DFT results

hexagonal CaAlAsO in P6_3mc, (11-20)-oriented surface, thickness t = 3.9 Å / HSE06 / mean nearest-neighbour distance 1.984 Å / slab thickness d between the centres of the outermost atoms 2.532 Å / separation of the closest pair of atoms 1.693 Å
hexagonal YRh2Sn in P6_3/mmc, (10-10)-oriented surface, thickness t = 11.5 Å / r2SCAN / mean nearest-neighbour distance 2.671 Å / slab thickness d between the centres of the outermost atoms 10.01 Å / separation of the closest pair of atoms 2.594 Å
Rh5In6 in Immm, (001) surface, 13.6 Å film / r2SCAN / mean nearest-neighbour distance 2.706 Å / slab thickness d between the centres of the outermost atoms 11.72 Å / separation of the closest pair of atoms 2.639 Å
Ag2BrCl3 in Pm, sheet, 1 layer / r²SCAN+D3(BJ) / mean nearest-neighbour distance 2.480 Å / thickness d from the bottommost to the topmost atom 3.117 Å / cell length a 3.557 Å / lattice parameter b 7.242 Å